{"compound": "Pd4Cu3Bi", "space_group": "P4/mmm", "method": "r²SCAN", "L*": 82, "CIELAB a*": 0.00, "b* value": 4, "chroma in the CIE L*a*b* colour space": 4}
{"compound": "Rh4Si3As", "space_group": "Pm", "method": "r²SCAN", "L*": 75, "CIELAB a*": -1, "b* value": -1, "chroma in the CIE L*a*b* colour space": 1}
{"compound": "Y4AuAsTe2", "space_group": "P2/m", "method": "r2SCAN+rVV10", "L*": 58, "CIELAB a*": -1, "b* value": -10, "chroma in the CIE L*a*b* colour space": 10}
{"compound": "B2 RhAl", "space_group": "Pm-3m", "method": "r²SCAN", "L*": 72, "CIELAB a*": 2, "b* value": 2, "chroma in the CIE L*a*b* colour space": 3}
{"compound": "VAgAl", "space_group": "P4/nmm", "method": "r²SCAN", "L*": 77, "CIELAB a*": 2, "b* value": 0.00, "chroma in the CIE L*a*b* colour space": 2}
{"compound": "β-PbO2", "method": "r²SCAN", "L*": 51, "CIELAB a*": 1, "b* value": 1, "chroma in the CIE L*a*b* colour space": 1}
{"compound": "CaLaZnGe", "space_group": "F-43m", "method": "r²SCAN", "L*": 77, "CIELAB a*": -4, "b* value": -12, "chroma in the CIE L*a*b* colour space": 12}
{"compound": "La3GaSi", "space_group": "P21/m", "method": "r²SCAN", "L*": 78, "CIELAB a*": 2, "b* value": -2, "chroma in the CIE L*a*b* colour space": 2}